First-principles data

crystal & space group & system & functional & remark & result & experimental value \\
\hline
Tl₂AuF₈ & C2/m, monoclinic & 197Au Mössbauer spectrum & r2SCAN & - & quadrupole splitting ΔEQ of Au -0.53 mm/s; electric field gradient Vzz at Au -4.38 ×10²¹ V/m²; quadrupole asymmetry parameter for gold 0.93 & - \\
ordered Mg₀.₈Cd₀.₂Se & P3m1, trigonal & - & r²SCAN and r²SCAN+rVV10 & signs depend on the cell's orientation & r33 -0.28 pm/V & - \\
chalcopyrite AgGaSe2 & I-42d & on the r2SCAN structure & G0W0@r²SCAN, plus r²SCAN's shift by spin-orbit coupling & - & calculated band gap 1.63 eV & band gap 1.83 eV (direct) \\
FeNi₅ & Amm2, orthorhombic & - & r²SCAN+SOC & - & orbital magnetic moment of iron with spins along the b axis 0.049 Bohr magnetons; orbital moment per Fe atom (M ∥ a) 0.052 Bohr magnetons & - \\
TaPtTe5 & Cmcm & - & r²SCAN+rVV10 & - & electric field gradient Vzz at Pt -5.11 ×10²¹ V/m²; quadrupole asymmetry parameter for platinum 0.23 & - \\
KMnH₂Cl₈ & P1̄, triclinic & - & r²SCAN+U+rVV10 shifted to the HSE06 gap & - & calculated absorption onset relative to the band gap 0.10 eV; direct optical absorption onset E_onset at 10 μm⁻¹ 1.55 eV; direct absorption coefficient at 589 nm 11 per μm; photovoltaic efficiency limit of a 0.5 μm film from direct optical transitions 30.4 % & - \\
CuZn₂MnSe₄ & I4̄2m, tetragonal & - & r²SCAN+SOC & - & magnetocrystalline anisotropy energy per unit volume -0.20 MJ/m³; magneto-crystalline anisotropy energy E_MCA -0.22 meV per magnetic atom & - \\
ScIrCuSi₂ & I4̄m2, tetragonal & - & r2SCAN & - & electric field gradient Vzz at Ir -10.4 ×10²¹ V/m²; quadrupole asymmetry parameter for iridium 0.00 & - \\
barite (barium sulfate) & - & at 300 K & r2SCAN & - & lattice thermal conductivity along the a axis 1.2 W/(m K); lattice thermal conductivity along [010] 1.1 W/(m K); lattice thermal conductivity κl in the c direction 0.98 W/(m K) & thermal conductivity 1.33 W/(m K) (barite, polycrystal, 298 K), thermal conductivity 1.72 W/(m K) (barite, single crystal, 273 K, crystal orientation unknown) \\
1L-ZrNCl supported on Ga (010) & - & - & r²SCAN+rVV10 & - & E_vac(with sheet) − E_vac(without sheet) 0.226 eV & - \\
La₂IrPdSi₄ & Amm2, orthorhombic & 193Ir Mössbauer spectrum & r2SCAN & - & quadrupole splitting ΔEQ of Ir 0.56 mm/s; electric field gradient Vzz at Ir 3.40 ×10²¹ V/m²; quadrupole asymmetry parameter for iridium 0.65 & - \\
Yb3Ge5 on GaN(0001) & - & - & r2SCAN & - & interface energy 1.64 J m-2 & - \\